Task: estimate the harmonic transition-state theory on optB88-vdW//rev-vdW-DF2 result for the reaction RuCl2(CO)3* + Zn* → RuCl(CO)3* + ZnCl* on Ru(0001) (remark: the same calculation in rev-vdW-DF2 missed its lab check on barriers; only an estimate, as no saddle converged).
Answer: log10 k_fwd (s⁻¹ per site, unit coverages) at 200 °C 8.3, log10 k_fwd (s⁻¹ per site, unit coverages) at 300 °C 9.0, log10 k_fwd (s⁻¹ per site, unit coverages) at 400 °C 9.6 and log10(k_rev/s⁻¹) at 300 °C, per site at unit coverages 7.4

Task: estimate the harmonic transition-state theory on r2SCAN+rVV10//rev-vdW-DF2 result for the reaction CCCHCHCC* → CHCHCC* + C2* on Mo(321) (remark: the same calculation in rev-vdW-DF2 missed its lab check on barriers).
Answer: log10 k_fwd (s⁻¹) at 200 °C 3.8, log10 k_fwd (s⁻¹) at 300 °C 5.4, log10 k_fwd (s⁻¹) at 400 °C 6.5 and log10(k_rev/s⁻¹) at 300 °C, per site at unit coverages -0.3

Q: What does harmonic transition-state theory on optB88-vdW//rev-vdW-DF2 give for the reaction RhO(cod)* → RhO* + cod* on Rh(211) (cod: 1,5-cyclooctadiene) (remark: the same calculation in rev-vdW-DF2 missed its lab check on barriers)?
A: The log10 k_fwd (s⁻¹) at 200 °C is 6.9, the log10 k_fwd (s⁻¹) at 300 °C is 8.0, the log10 k_fwd (s⁻¹) at 400 °C is 8.8 and the log10(k_rev/s⁻¹) at 300 °C, per site at unit coverages is 4.9.